Computed values

We ran r2SCAN+rVV10 on the etch step (*Si)2(*SiH)Si(NH2) + H2O(g) → (*Si)2(*SiH)Si(OH) + NH3(g) (H2O replacing NH2) on Si(100)-(2×1) saturated with coadsorbed NH<sub>2</sub> and H (one of each per dimer, NH<sub>2</sub> in a same-side arrangement along the row) (1.18 nm² surface cell) (remark: its k-points omit Γ, so the gap may be too wide) and found that its computed band gap of the thin slab before the reaction step, including surface states is 1.52 eV and its computed thin-slab band gap including surface states after the reaction step and removal of any gaseous product is 1.53 eV.
When the etch step (*O)SiF3 + NH3(g) → *OH + SiF3(NH2)(g) (NH3 breaking the last Si-O back bond; once the site has reacted with 2 HF) on a-SiO<sub>2</sub> (4.1 OH/nm²) (four-coordinate Si site, Si-F = 1.56/1.57/1.57 Å and Si-O = 1.60 Å in the initial state, 1.60 Å bond dissociates, 1.45 nm² periodic cell) is calculated with HSE06-D3(BJ)//r2SCAN+rVV10 (remark: one patch of a glass that a learned potential made; one site of one small amorphous model; the surface is metastable, as it has a lower form), the computed band gap of the thin slab before the reaction step, including surface states is 7.52 eV, the highest occupied level of the slab relative to the vacuum level before reaction is -9.15 eV, the position of the slab's lowest empty level prior to reaction, with the vacuum level set to zero is -1.62 eV, the computed transition-state bandgap of the thin slab with surface states is 6.56 eV, the computed thin-slab band gap including surface states after the reaction step and removal of any gaseous product is 7.56 eV and the highest occupied orbital energy ε<sub>HOMO</sub> of the slab relative to E<sub>vac</sub> (post-step, any volatile product removed) is -8.95 eV.
When the etch step (*N)3Si(NH2) + HF(g) → (*N)3SiF + NH3(g) (HF replacing NH2) on amorphous Si<sub>3</sub>N<sub>4</sub> with NH<sub>2</sub> and NH surface densities of 4.3 and 4.3 nm⁻² (Si site with initial Si-N bond lengths of 1.72, 1.75, 1.77 and 1.77 Å, cleavage of the 1.72 Å bond, 1.16 nm² surface cell) is calculated with r2SCAN+rVV10 (remark: one patch of a glass that a learned potential made; one site of one small amorphous model; the surface is metastable, as it has a lower form), the computed band gap of the thin slab before the reaction step, including surface states is 3.74 eV.
When the etch step (*Ge)(*Si)(*SiCl)GeCl + HCl(g) → (*Si)(*SiCl)GeCl2 + *GeH (HCl breaking the Ge-Ge back bond) on Si<sub>0.5</sub>Ge<sub>0.5</sub>(100)(2×1) with two Cl per dimer (one on each atom) (at the Ge that starts bonded to Cl at 2.16, Si at 2.40, Si at 2.47 and Ge at 2.44 Å, whose 2.44 Å bond breaks, 1.22 nm² cell) is calculated with HSE06-D3(BJ)//r2SCAN+rVV10 (remark: its k-points omit Γ, so the gap may be too wide; one random arrangement of the alloy), the computed band gap of the thin slab before the reaction step, including surface states is 1.89 eV, the highest occupied level of the slab relative to the vacuum level before reaction is -6.61 eV, the position of the slab's lowest empty level prior to reaction, with the vacuum level set to zero is -4.72 eV, the computed transition-state bandgap of the thin slab with surface states is 1.48 eV and the computed thin-slab band gap including surface states with the products adsorbed is 1.97 eV.